Computed values

Task: estimate the DFT-PBEsol result for the Hf<sub>5</sub>In (10-10) surface (#189) (14.1 Å slab).
Answer: density of states within about 0.2 eV of the Fermi level 1.137 states/eV per atom

Task: estimate the DFT-PBEsol result for the Ca<sub>6</sub>AuAg (1 0 0) surface (#139) (13.0 Å slab).
Answer: density of states within about 0.2 eV of the Fermi level 0.942 states/eV per atom